Computed values

* tetragonal GeHfO3 (P4mm, no. 99): GGA-PBEsol (remark: doubtful: two programs disagree under PBEsol) median optical excitation energy 6.128 eV